DFT results

compound	space group	system	experimental value	method	remark	result
PtRh₅	P6̄2m	-	-	HSE06	-	calculated energy band gap 0.00 eV
CuNi₃In₄	Im3̄m	-	-	PBEsol	without LO-TO splitting	highest phonon wavenumber at q = 0 (without LO–TO splitting) 200 cm⁻¹
BaSr3Te4	P4/mmm	-	-	MACE-MPA-0 (machine-learned potential)	-	bulk modulus K 33 GPa
CsKWO₂F₄	Cm	under biaxial strain of +3% in the (001) plane	-	r²SCAN	-	calculated Eg^dir 3.482 eV
CaZnO₂	P3₁21	-	-	PBEsol	-	effective mass of electrons 0.38 mₑ
In₂Ga₂Al₃Sb₇	R3m	-	-	r²SCAN	-	volume 30.9 Å^3/atom
Hg₂STe	P4̄m2	under biaxial strain of +3% in the (001) plane	-	LDA	-	energy relative to the unstrained structure 6.503 meV atom⁻¹; average in-plane stress (tensile positive) 1.148 GPa
NiCu₂	P3̄m1	uniaxial strain ε = +2.25% along [112̄0]	-	HSE06	without LO-TO splitting	highest phonon wavenumber at q = 0 (without LO–TO splitting) 248 cm⁻¹
2H-MoTe₂	P6₃/mmc	-1.5% uniaxial deformation along [11̄00], cell otherwise fixed	-	r2SCAN+rVV10	-	lowest optical phonon frequency at Γ (imaginary shown as negative) 24.49 cm⁻¹
Pb₃Si₃Ge₂	Pmm2	-	-	optB88-vdW	-	polycrystalline P-wave velocity 3.356 km s⁻¹; speed of sound (shear waves, polycrystal) 1.820 km s⁻¹; Debye temperature from elastic constants 196.6 K
EuOH	R3̄m	-	-	PBEsol+SOC	-	maximum local spin moment 6.026 μ_B; magnitude of the largest atomic orbital magnetic moment 0.868 μ_B
CsRbCa2Sb2	P4mm	-	-	PBEsol	-	lowest optical phonon frequency at Γ (imaginary shown as negative) 45.74 cm⁻¹; relative permittivity εr (electronic contribution, averaged over directions) 6.335; orientation-averaged phonon thermal conductivity at room temperature 1.125 W m-1 K-1; 300 K lattice thermal conductivity (LTC) transverse to the c axis 1.365 W m-1 K-1; κL,c(300 K) 0.646 W m-1 K-1; mean phonon thermal conductivity κph at room temperature, excluding phonon-isotope scattering 1.141 W m-1 K-1
Zn5NiO6	C2/m	-	-	r²SCAN	-	volume 9.6 Å^3/atom
TiSiC₂	P3m1	-	-	PBEsol	-	lowest optical phonon frequency at Γ (imaginary shown as negative) 201.2 cm⁻¹
Sr₃PBr₃	Pm3̄m	-	-	LDA	-	volume 31.2 Å^3/atom
ZrTi3C4	Cmmm	-	-	PBEsol	-	density of states within about 0.2 eV of the Fermi energy 0.154 states/eV per atom
YLuF₂Cl₄	C2	-	-	r²SCAN	doubtful	effective mass of electrons 2.30 mₑ
AlInN2	P-4m2	-	Al0.5In0.5N (alloy, wurtzite, P63mc): optical gap 2.56 eV (film, sputtered on sapphire, degenerate n-type 10^20-10^21 cm-3, Burstein-Moss shifted)	evGW0@r2SCAN	-	calculated energy band gap 2.32 eV
Ge	-	-	-	LDA	-	density of states within about 0.2 eV of the Fermi energy 0.017 states/eV per atom
CuAu2BiIn	P3m1	-	-	BEEF-vdW	-	ΔHf 0.02 eV per atom
SnGe₁₂Si₃	P3m1	under biaxial strain of +3% in the (0001) plane	-	HISS	-	calculated Eg^dir 0.257 eV; energy relative to the unstrained structure 25.64 meV atom⁻¹; average in-plane stress (tensile positive) 5.814 GPa
Lu₂Sc₃AgSe₈	R3m	-	-	PBEsol	-	Debye temperature from elastic constants 184.6 K
NbRuRhPt	Pmmm	-	-	PET-OMat-S (machine-learned potential)	-	lowest optical phonon frequency at Γ (imaginary shown as negative) 124.2 cm⁻¹
TaPdTe₃S	P3m1	-	-	rVV10	-	lowest optical phonon frequency at Γ (imaginary shown as negative) 24.22 cm⁻¹